First-principles data

- gas-phase dissociative ionization e⁻ + Si(OMe)3(OPh) → Si(OMe)2(OPh) + OCH3⁺ (rearranged) + 2 e⁻: B2GP-PLYP-D3(BJ)//ωB97X-D3(BJ) (remark: not checked against measurements) Eth (thermochemical, 0 K) 12.49 eV
- underdense amorphous InGaZnO4 of density 5.53 g/cm³, O atom (bonded to 2 Ga and 1 Zn; 3.51 Å from the defect) at interstitial H (charge -1; as H on metal; nearest metals In at 1.9 Å, In at 2.0 Å, Zn at 2.2 Å, Ga at 3.2 Å and Zn at 3.3 Å): HSE06 on r2SCAN geometries (remark: such values missed their lab check; a learned potential made the glass; usually not the lowest form at this charge) ¹⁷O quadrupole coupling C_Q (eQV_zz/h) 5.59 MHz
- OH-terminated amorphous SiO2 (4.1 OH nm⁻²), reaction O-[C5H13O2Si]* + HfCl4 → O-HfCl3* + [C5H13O2Si]Cl at a full inhibitor layer of trimethoxy(propyl)silane (bound by Si(nPr)(OMe)3 + H* → SiC5H13O2* + CH4O; 2.8 per nm²), 1.45 nm² cell: rev-vdW-DF2//r2SCAN+rVV10 (remark: not checked against measurements; one patch of a glass that a learned potential made; the slab has a lower form) ETS − E(separated reactants) 2.01 eV, surface reaction barrier starting from the adsorbed state 2.79 eV, energy of the separated products relative to the separated reactants -0.09 eV
- m-hafnium(IV) oxide, Cu on the Hf site (CuHf), net spin 1 μB at charge -2 and 0 μB at charge -3: HISS (remark: this method missed its lab check) (3-/2-) CTL above the VBM 4.97 eV, (3-/2-) CTL below the CBM 1.61 eV
- the reaction Al(CH3CH(CH2)CH3)2I* → Al(CH3CH(CH2)CH3)I* + CH3CH(CH2)CH3* on Al-terminated Al3Ti(110): RPBE//rev-vdW-DF2 (remark: no saddle, as the path falls straight to the products) energy of the highest point on the proposed path relative to the adsorbed reactant 0.01 eV, highest energy on the proposed pathway, relative to the vapour-phase reactant -0.02 eV
- Si–N bond-breaking reaction of SiF3-N(SiH3)2 (a cluster representing silicon nitride) with HF and acetic acid in water, 3 further explicit waters, etchant at 1 mol/L, its parts already together, associative path: r2SCAN-D4/SMD//B3LYP-D4 (remark: this method missed its lab check; in ωB97M-V/SMD it lies below a neighboring minimum, so is no barrier from that side) ΔG(isolated reactants → H-transfer TS4) at 25 °C -31.8 kJ/mol
- a single Al adatom at a B step (with a triangular microfacet) of Cu(111): RPBE (remark: the same calculation in r2SCAN+rVV10 missed its lab check on metal adatoms; the adatom is metastable, as it's lower once it enters or rearranges the surface) adsorption energy of the adatom attached to the step from the lower terrace, free-atom reference (negative = bound) -3.462 eV
- cobalt disilicide (space group Fm-3m), interstitial Mn (Mn_i) diffusion: PBEsol on r2SCAN geometries (remark: not checked against measurements) activation energy for migration in three dimensions 2.99 eV, transition-state solution energy of Mn, highest saddle, vs. elemental bulk Mn 2.24 eV